{"compound": "gaseous NbBr4", "system": "name: niobium tetrabromide", "method": "ωB97M-V//ωB97X-D3(BJ)", "remark": "not checked against measurements", "adiabatic ionization energy [eV]": 7.68, "vertical electron affinity [eV]": 2.51, "adiabatic electron affinity [eV]": 2.92, "anion vertical detachment energy [eV]": 3.17}
{"compound": "Mg2Ni3Si", "space_group": "R-3m", "method": "DFT (r2SCAN)", "remark": "not checked against measurements", "Fermi surface area summed over both spins [Å⁻²]": 18.8, "mean Fermi velocity [×10⁵ m/s]": 4.68, "density of states at the Fermi level [states/(eV atom)]": 0.388}
{"compound": "silanol-terminated SiO2 (α-cristobalite, (101) face) with 4.9 single ≡Si–OH sites per nm²", "system": "N atom (in C8H21HfN2O2; bonded to 2 C and Hf; one of 2 alike) of the adsorbed product of the step O-Hf(NEtMe)3* + glycol → O-Hf(NEtMe)2(OCH2CH2OH)* + HNEtMe (earlier: Hf(NEtMe)4 binds at O-H and loses NEtMe as HNEtMe), adsorbate coverage of 0.61 per nm²", "method": "r²SCAN+rVV10", "remark": "the product may have lower forms", "shortest bond length N-C [Å]": 1.45, "longest bond length N-C [Å]": 1.46, "bond length N-Hf [Å]": 2.01, "height above the adsorbate-free surface's top heavy atom [Å]": 2.6}
{"compound": "amorphous In-Ga oxide (In:Ga = 1:2)", "system": "Ga atom (neighbours O at 1.84, 1.94, 1.95 and 1.97 Å; nearest metal Ga at 2.68 Å; 1.86 Å from the defect) at an O vacancy (charge +1; the missing O was bonded to 3 Ga; nearest metals Ga at 1.6 Å, Ga at 1.9 Å, Ga at 2.2 Å, In at 3.2 Å and Ga at 3.7 Å)", "method": "DFT (r2SCAN)", "remark": "a learned potential made the glass; this form is never the stable one in HSE06", "net s spin on the atom (in its PAW sphere) [electrons]": 0.037, "net p spin on the atom (in its PAW sphere) [electrons]": 0.048, "net d spin on the atom (in its PAW sphere) [electrons]": 0.016}
{"compound": "gaseous WO2Cl2", "system": "N2 bath gas at 100 Pa, reactant at 10 Pa", "method": "unimolecular rate theory on r²SCAN-D4//PBE0-D3(BJ)", "remark": "the same calculation in ωB97M-V missed its lab check on main-group rates", "log10 of an upper bound on the total one-step unimolecular decomposition rate in s⁻¹ (100 °C)": -46.6, "log10 of an upper bound on the total one-step unimolecular decomposition rate in s⁻¹ (200 °C)": -33.5, "log10 of an upper bound on the total one-step unimolecular decomposition rate in s⁻¹ (300 °C)": -25.0, "log10 of an upper bound on the total one-step unimolecular decomposition rate in s⁻¹ (400 °C)": -19.2}
{"compound": "rock salt AlN with Mg on 4.17% of the cation sites and O on 4.17% of the anion sites", "system": "stress-free, one quasi-random Al46Mg2N46O2 cell", "method": "r²SCAN+rVV10", "effective coordination number of N": 6.0, "mean bond length of N [Å]": 2.018}
{"compound": "ferroelectric LiNbO3", "system": "Ni interstitial", "method": "hybrid DFT (HSE06)", "remark": "a lower state may be missing; a charge may not be stable; this method missed its lab check on levels", "zero phonon line (electron capture at charge +3) [eV]": 3.64, "relaxation energy (electron capture at charge +3) [eV]": 1.35, "mean phonon energy (electron capture at charge +3) [meV]": 71, "lower bound on the Huang Rhys factor (electron capture at charge +3)": 19.0, "classical barrier to nonradiative capture (electron capture at charge +3) [eV]": 0.96, "emission peak if radiative (electron capture at charge +3) [eV]": 2.28}
{"compound": "Ru(0001) with 1 ML of H in fcc sites", "system": "C atom (in C5H9N2, which has no bond to the surface; bonded to H and 2 N) of reacted 1,3-dimethylimidazol-2-ylidene (turned into C5H9N2 (with H from the slab, with no bond to the surface)), adsorbate coverage of 0.99 per nm²", "method": "RPBE ΔSCF on r²SCAN+rVV10 geometries", "remark": "not checked against measurements; other products may be lower; a charge-transfer final state, so the main line may lie higher", "core-level C 1s binding-energy shift (relative to C bonded to 2 N in gaseous IMe, after adding the adsorbate-free surface's work function) [eV]": 1.70}
{"compound": "HfO2", "space_group": "P42/nmc", "system": "interstitial Ni", "method": "DD-RSH-CAM", "remark": "a lower state may be missing; this method missed its lab check on levels", "emission width at 300 K (hole capture at charge +1) [eV]": 0.78}
{"compound": "monoclinic ZrO2", "space_group": "P2_1/c", "system": "Zr-site Cu, charge +2, spin 3/2, about C1 symmetry, nucleus: O with 3 Zr at 2.08 to 2.16 Å, 6.09 Å from the atom with the most spin", "method": "hybrid DFT (HSE06)", "remark": "a lower, rearranged state exists; the ground state is unsure", "isotropic ¹⁷O hyperfine coupling a [MHz]": -2.98, "axial ¹⁷O hyperfine coupling b (A∥ = a + 2b) [MHz]": -2.81, "quadrupole coupling eQVzz/h of ¹⁷O [MHz]": -1.43, "field-gradient asymmetry η": 0.40, "net spin on the atom (in its Voronoi cell) [electrons]": 0.048, "net s spin on the atom (in its PAW sphere) [electrons]": 0.001}
{"compound": "amorphous HfSi", "system": "melt-quenched", "method": "DFT (PBEsol)", "remark": "a learned potential made the glass", "density of states at the Fermi level [states/(eV atom)]": 0.50, "energy above the Pnma crystal [eV/atom]": 0.338}
{"compound": "gas-phase reaction In(iBu)3 → In(iBu)2 + iBu", "method": "a collision-limit estimate on ωB97M-V//PBE0-D3(BJ)", "remark": "not checked against measurements", "log10 of an upper bound on the high-pressure rate constant in s⁻¹ (200 °C)": -7.6, "log10 of an upper bound on the high-pressure rate constant in s⁻¹ (300 °C)": -2.6, "log10 of an upper bound on the high-pressure rate constant in s⁻¹ (400 °C)": 1.0}
{"compound": "Cu2O", "space_group": "Pn-3m", "system": "Ga on Cu's site, with the pure elements as reservoirs", "method": "hybrid DFT (HSE06)", "remark": "not checked against measurements", "formation energy with Fermi level in mid gap [eV]": 0.59, "most stable charge with Fermi level in mid gap [e]": 0.00, "formation energy with Fermi level at valence band top (charge +1) [eV]": -0.18, "formation energy with Fermi level at valence band top (charge 0) [eV]": 0.59}
{"compound": "Rh", "space_group": "Fm-3m", "system": "H interstitial at the (111) ISF", "method": "RPBE on r²SCAN geometries", "remark": "not checked against measurements", "segregation energy (on the lowest site in the fault, negative if bound) [eV]": 0.020}
{"compound": "gas-phase oxygen transfer Ir(EtCp) + N2O → IrO(EtCp) + N2", "method": "collision theory for hard spheres 5 Å across", "remark": "not checked against measurements; no saddle was found, and the real rate may be far lower; needs a change of spin, so may be far slower", "log10 of an upper bound on the rate constant in cm³ molecule⁻¹ s⁻¹ (100 °C, singlet path, high-pressure limit)": -9.4, "log10 of an upper bound on the rate constant in cm³ molecule⁻¹ s⁻¹ (200 °C, singlet path, high-pressure limit)": -9.4, "log10 of an upper bound on the rate constant in cm³ molecule⁻¹ s⁻¹ (300 °C, singlet path, high-pressure limit)": -9.4, "log10 of an upper bound on the rate constant in cm³ molecule⁻¹ s⁻¹ (400 °C, singlet path, high-pressure limit)": -9.3}
{"compound": "3C-SiC", "system": "C-site Ag, [defect] = 1×10²⁰ cm⁻³, q = +3, ignoring scattering from mobile carriers", "method": "HSE06 (partly with r²SCAN force constants) + T-matrix and Boltzmann transport", "remark": "the same calculation in r2SCAN missed its lab check on dopants that give free carriers; from a small supercell, whose images affect the defect strongly", "mean phonon-defect scattering rate from the mass change alone (2 THz) [ns⁻¹]": 0.97, "mean phonon-defect scattering rate from the mass change alone (3 THz) [ns⁻¹]": 7.6, "mean phonon-defect scattering rate from the mass change alone (4 THz) [ns⁻¹]": 51, "mean phonon-defect scattering rate from the mass change alone (6 THz) [ns⁻¹]": 340, "mean phonon-defect scattering rate from the mass change alone (8 THz) [ns⁻¹]": 88, "mean phonon-defect scattering rate from the mass change alone (12 THz) [ns⁻¹]": 70}